With r²SCAN, we obtain for the recoil ejection of ZnF from the surface of fluorinated wurtzite ZnO(0001), with 5.6 bridging F per nm² (Zn at z$_{top}$ − 1.10 Å (z$_{top}$ = highest atom), ZnF kicked as one unit along the outward normal with its shared ligands, bonded to the surface via 3 Zn-O, 1 Zn-F and 2 F-Zn, A = 1.08 nm², T = 0 K) a mean length of its Zn-O bonds to the surface before the kick of 2.03 angstrom, a Zn–F bond length to the surface before the recoil of 2.19 angstrom, a mean length of its F-Zn bonds to the surface before the kick of 2.15 angstrom, an intra-group Zn-F bond length in the unkicked structure of 2.17 angstrom, a net charge of the group from Bader analysis before the impulse of 0.58 e and a Bader partial charge on the recoil zinc atom before it is kicked of 1.36 e. With r²SCAN, we obtain for the recoil ejection of ZnCl from the surface of reconstructed amorphous InGaZnO$_4$ with OH, plus 3.4 HCl per nm² (entire ZnCl fragment knocked perpendicularly away from the surface, initially held by 2 Zn–O bonds with its Zn atom 1.08 Å lower than the highest atom, lateral cell area 1.16 nm², 0 K) (remark: a learned potential made the glass) a mean length of its Zn-O bonds to the surface before the kick of 1.90 angstrom, an intra-group Zn-Cl bond length in the unkicked structure of 2.18 angstrom, a net charge of the group from Bader analysis before the impulse of 0.58 e, a Bader partial charge on the recoil zinc atom before it is kicked of 1.24 e and a mean partial charge from Bader analysis on the oxygen attached to it before momentum transfer of -1.28 e.